Q: What does PET-MAD-S 1.6 (machine-learned potential) give for Hg2Zn3S4Se in R3m?
A: The E_f is -0.6 eV atom⁻¹.

Task: estimate the LDA result for an atomically thin sheet of TiSn₂S₆ in #12 (2 ML).
Answer: ionisation energy 6.5 eV

Q: What does SevenNet-l3i5 (machine-learned potential) give for LaY in P-6m2?
A: The cell volume per atom is 35 Å3/atom.

Task: estimate the GGA-PBEsol result for Si substituting for N (next to 4 Ga) in Ga2AlN2As in P3m1 (1 in 8).
Answer: electronic density of states near the Fermi level (within about 0.4 eV) 0.115 states/eV per atom

Q: What does GGA-PBEsol give for a (112̄0)-oriented surface of B₂NP in #160 (8.7 Å thick layer)?
A: The ionisation energy is 4.8 eV.

Q: What does r²SCAN give for a (112̄0)-oriented surface of Cu₂InScO₄ in #164 (6.5 Å thick layer)?
A: The computed E_g (direct) is 0.853 eV.

Task: estimate the MACE-MPA-0+D3(BJ) (machine-learned potential) result for Hf₃Ge₃N₄O₆ in #38.
Answer: Debye temperature Θ_D from the average sound velocity 423.7 K

Task: estimate the vdW-DF result for the (0001) surface of ilmenite-type LiNbO3 in R-3 (9.2 Å film).
Answer: electron affinity 2.8 eV
In the lab, LiNbO3 (R3c) shows an electron affinity of 1.5 eV.